| formula | space group | method | average electron effective mass [m₀] |
|---|---|---|---|
| rhombohedral KHSe | No. 160 | HSE03 | 0.34 |
| cubic Sn$_3$P$_4$ | No. 215 | DFT-r2SCAN | 0.33 |